Computed values

RPBE ΔSCF on r²SCAN+rVV10 geometries predicts that a surface Rh atom (bonded to 9 Rh, and to C and Al of the adsorbate; 0.2 Å above the adsorbate-free surface's top heavy atom) beside reacted AlHMe2 (split into C2H6Al (on Rh) and H (on Rh)) on adsorbate-free Rh (111) facet (areal coverage of 1.01 per square nanometer) (remark: its lab check passed, but had no case like this; other products may be lower) has a core-level Rh 3d5/2 binding energy (from the Fermi level, calibrated to one measured line) of 307.17 eV and a core-level Rh 3d5/2 binding-energy shift (relative to the substrate's own line) of -0.05 eV.